DFT results

Within HSE06 on r²SCAN+rVV10 geometries, monoclinic (P21/c) HfO2 with Mg on 3.12% of the cation sites and W on 3.12% of the cation sites (stress-free, one quasi-random Hf30MgWO64 cell) (remark: not checked against measurements) is found to have an E$_{HOMO}$ − E$_{HOMO}$(polar Pca2_1 phase), anion-aligned of 0.01 eV and a CBM relative to the polar Pca21 phase's CBM, anion-aligned of -0.11 eV.